According to transition-state theory on optB88-vdW//r2SCAN+rVV10, the reaction MoOCl4 → MoOCl3* + Cl* at a full inhibitor layer of butylphosphonic acid (bound by BuPO3H2 → PC4H10O3* + ½ H2; 5.6 per nm²), less one molecule per cell, on clean (100) surface of TiN (in-plane cell area 1.78 nm², pressure of the gas 10 Pa) (remark: not checked against measurements; each molecule is taken to wait as the bound ion; from a constrained structure, not a true saddle; its electronic state is in doubt; the adsorbed precursor is ionized, so this holds only at about one per cell; with estimated vibrations) has a log10 of the rate constant of the reaction from the adsorbed state in s⁻¹ (400 °C) of 5.7.

According to hybrid DFT (HSE06), an arsenic dopant on a zinc site in ZnO (zinc oxide) (charge +2, spin 1/2, about C3v symmetry, nucleus: O with 4 Zn at 1.96 to 2.03 Å, 3.1 Å from the atom with the most spin) (remark: this charge is never the stable one) has a principal ¹⁷O hyperfine value (smallest in size) of -10.0 MHz, a principal ¹⁷O hyperfine value (middle in size) of -10.0 MHz, a principal ¹⁷O hyperfine value (largest in size) of -16.6 MHz and a core-polarization part of the isotropic ¹⁷O hyperfine coupling of 1.36 MHz.

At the rev-vdW-DF2//r2SCAN+rVV10 level, the reaction MoCl5 → MoCl4* + Cl* at a full inhibitor layer of HCOOH (bound by HCOOH → CHO2* + ½ H2; 7.2 per nm²), less one molecule per cell, on bare Mo(110) slab (A = 1.54 nm² per cell) (remark: not checked against measurements; from a constrained structure, not a true saddle; the inhibitors move aside, over an unknown barrier) shows a transition-state energy (relative to the separated reactants) of -1.24 eV and an activation barrier (from the adsorbed state) of 0.85 eV.

According to DFT (r2SCAN), an O atom (bonded to 1 In, 1 Ga and 1 Zn; 3.19 Å from the defect) at interstitial H (charge -1; as H on metal; nearest metals Zn at 1.6 Å, Zn at 1.8 Å, Ga at 2.6 Å, Zn at 2.7 Å and In at 3.2 Å) in amorphous InGaZnO4 (remark: not checked against measurements; a learned potential made the glass; usually not the lowest form at this charge; without the cell's charged background, about 0.2 eV higher per unit of positive charge; with the core hole its sign may differ) has an initial-state O 1s binding-energy shift (relative to its element's mean in the defect-free film) of -0.22 eV and an initial-state O 1s binding-energy shift (relative to the same atom without the defect) of -0.15 eV.

At the r2SCAN+rVV10 level, EtNH2 adsorbed on bare cubic TaN(100), distorted (molecular adsorbate, areal density 0.65 nm⁻²) (remark: this method missed its lab check; the thin slab distorts; the surface is metastable, as it has a lower form) shows an adsorption energy (negative if bound) of -1.63 eV.

According to DFT-PBEsol, the Al monovacancy on the mixed Al–Sc termination of L1_2-ordered Al₃Sc(111) (bulk-terminated surface) (remark: not checked against measurements) has an effective formation energy (against the bulk, stoichiometric crystal at 300 °C) of 1.07 eV.

According to r2SCAN+rVV10//rev-vdW-DF2, the reaction Mo((CH3)3CN)2* → Mo((CH3)3CN)* + (CH3)3CN* on Si-terminated tetragonal MoSi2(112) (remark: this method puts whole depositions too far uphill) has a reaction energy (each species adsorbed separately) of -0.09 eV.

At the transition-state theory on PBE0-D3(BJ) level, the gas-phase reaction SiCl3(NHtBu) → SiCl3(NH2) + Me2C=CH2 (remark: not checked against measurements) shows a log10 of the high-pressure rate constant in s⁻¹ (200 °C) of -15.1, a log10 of the high-pressure rate constant in s⁻¹ (300 °C) of -10.0 and a log10 of the high-pressure rate constant in s⁻¹ (400 °C) of -6.4.

According to ωB97M-V/SMD//B3LYP-D4, the first intermediate along the Si–N bond-breaking pathway for Si(NH₂)₂(OH)-NHSiH₃ (SiN_x cluster model) + HCl in water (3 further explicit waters, etchant at 1 mol/L, its parts already together, associative path; at this point: adduct) has a Si-N Wiberg bond order (bond to the leaving group) of 0.77, an intrinsic atomic orbital charge on the central Si of 1.79 e and an intrinsic atomic orbital charge on the leaving N of -1.19 e.

At the LAK on r2SCAN geometries level, SnO2 (P42/mnm) with W on 6.25% of the Sn sites (1.7×10²¹ cm⁻³) (periodic array of neutral dopants, at the undoped r2SCAN lattice, no spin-orbit coupling) (remark: not checked against measurements; dopant states pin the Fermi level, so the carrier count is an estimate) shows a magnetic moment per dopant of 1.71 μB, a magnetic moment on W of 1.31 μB and a magnetic moment on W's neighbors of -0.02 μB.

According to DFT (LDA), rutile TiO2 with 2 Sc for Ti and 1 O vacancy in 8 formula units (lowest arrangement found, (001) film at +2% biaxial strain, space group Imm2, the ideal rutile cell's axes a ≤ b) (remark: not checked against measurements) has a lattice constant a of 4.690 Å, a lattice constant b of 4.690 Å, a lattice constant c of 2.986 Å, a volume per formula unit of 32.79 Å³ and a largest deviation of a cell angle from 90° of 3.3 degrees.

According to r2SCAN on r2SCAN+rVV10 geometries, a surface Ir atom (bonded to 9 Ir, and to 2 C and Co of the adsorbate; 0.2 Å above the adsorbate-free surface's top heavy atom) beside intact adsorbed CoCp2 on bare Ir(111) (coverage 0.98 per nm²) (remark: partly dissociated, with a bond stretched by over 18%) has a Bader charge of Ir (ground state) of -0.01 e and a Bader charge of Ir (with the core hole, counting its charge) of -0.16 e.

At the BEEF-vdW on rescaled rev-vdW-DF2 geometries level, the Cl_Ti defect 0.2 Å beneath the Si/Ti-terminated (0001) surface of Ti₅Si₃ (Cl moves off-site on relaxation) (remark: the same calculation in rev-vdW-DF2 missed its lab check on pure metals; reference state: not fully relaxed) shows a segregation energy (from the like site 5.1 Å deep, negative if this site is favored) of -2.79 eV.

According to DFT (LDA), polar o-ZrO₂ with 3.12% of the cations replaced by Mg and 1.56% of the O sites left vacant as compensation (single-domain (001) epitaxial film at +3% in-plane biaxial strain, single Zr₃₁MgO₆₃ SQS, 1 ∥ long axis, 3 ∥ polarization defined relative to the fluorite phase) (remark: not checked against measurements) has a piezoelectric constant e33 of -2.41 C/m², a piezoelectric constant e31 of -2.80 C/m², a piezoelectric constant e32 of -2.12 C/m², a piezoelectric constant e15 of -0.56 C/m² and a piezoelectric constant e24 of 0.52 C/m².

At the PBE0-D3(BJ)//ωB97X-D3(BJ) level, the gas-phase dissociative electron attachment e⁻ + PHMe → PH⁻ + CH3 (remark: not checked against measurements) shows a thermochemical threshold energy at 0 K of 1.91 eV.

At the transition-state theory on RPBE//r2SCAN+rVV10 level, the reaction BH3(g) → BH2* + H* (dissociative adsorption) at neighbouring atoms of two dimers in one row (bare Ge and bare Ge) on clean Ge(001)-(2×1) surface (A = 2.56 nm² per surface cell) (remark: r2SCAN+rVV10 missed its lab check on barriers) shows a log10 of the rate constant of crossing the barrier in s⁻¹ (from the adsorbed state, 300 °C) of 7.7, a log10 of the rate constant of crossing the barrier in s⁻¹ (from the adsorbed state, 400 °C) of 8.5 and a log10 of the rate constant of crossing the barrier in s⁻¹ (from the adsorbed state, 500 °C) of 9.1.